crystal	space group	system	functional	remark	result
Nb$_2$MoZn (1 1 0)	P4/mmm	11.5 Å thick	rev-vdW-DF2	-	electronic density of states near the Fermi level (within about 0.2 eV) 0.771 states/eV per atom
HfTi$_4$NbN$_6$	Pm	neutral B interstitial defect ($\mathrm{B_{i}}$), periodic cell with 24 atoms	HSE06	-	electronic density of states near the Fermi level (within about 0.4 eV) 0.312 states/eV per atom
LaRhSn$_2$ (0 0 1)	Cmcm	6.9 Å thick	rev-vdW-DF2	doubtful: it includes the strain energy of another functional's geometry	specific surface energy 0.97 J/m²
scheelite-type LuVO4	I41/a	Gd substituting for Lu, 1 in 4	PBEsol	-	total magnetic moment per cell 7 μ_B; maximum site-projected spin moment 6.814 μ_B
CsScS$_2$	R3m	N substituting for S ($\mathrm{N_{S}}$) (site 2 of 2), 1 of 14 replaced	HSE06	doubtful: a missing or small moment may come from starting with too little spin, or none	calculated gap between the highest occupied and lowest unoccupied levels 0.000 eV
YGaF6	Fm-3m	(001) surface, 8.1 Å film	HISS	-	EA 2.93 eV
trigonal GeSb$_4$Te$_7$	-	Pd substituting for Ge ($\mathrm{Pd_{Ge}}$), 1 of 4 replaced	PET-MAD-S 1.6 (machine-learned potential)	doubtful: it includes the strain energy of another functional's geometry	ΔE$_{sub}$ -0.12 eV
Ti6MoCo5	C2/m	-	PBEsol	-	electronic density of states near the Fermi level (within about 0.4 eV) 0.948 states/eV per atom
Ni$_3$CuO	Pm$\bar{3}$m	neutral missing O atom ($\mathrm{v_{O}}$), pure-element reservoirs, 40-atom supercell	PBEsol	-	ΔE$_f$ 1.09 eV
Sc$_4$Rh$_2$CoPd	R$\bar{3}$m	neutral B interstitial defect ($\mathrm{B_{i}}$), periodic cell with 32 atoms	HSE06	doubtful: a missing or small moment may come from starting with too little spin, or none	electronic density of states near the Fermi level (within about 0.4 eV) 0.462 states/eV per atom
ordered Hf$_{1.5}$Zr$_{0.5}$Rh	P4mm	vanadium substituting for Hf (next to 5 Hf, 4 Rh and 4 Zr), 1 of 12 replaced	PBEsol	-	electronic density of states near the Fermi level (within about 0.4 eV) 0.755 states/eV per atom
Nb$_{10}$CuRh	C2/m	-	HISS+SOC	-	electronic density of states near the Fermi level (within about 0.4 eV) 0.762 states/eV per atom
LaFeAl2O6	R3	-	r2SCAN	not the ground state	formation energy from the elements -2.93 eV atom⁻¹
TaW$_2$Mo (1 1 0)	F$\bar{4}$3m	9.0 Å thick	HISS+SOC	doubtful	electronic density of states near the Fermi level (within about 0.2 eV) 0.460 states/eV per atom
HfGaS	P4/nmm	neutral S-on-Ga antisite defect ($\mathrm{S_{Ga}}$), pure-element reservoirs, 48-atom supercell	PBEsol	-	ΔE$_f$ -1.37 eV
WCl$_4$	C2/m	Te substituting for Cl ($\mathrm{Te_{Cl}}$) (site 1 of 3), 1 of 24 replaced	r2SCAN	doubtful: it includes the strain energy of another functional's geometry	ΔE$_{sub}$ 1.13 eV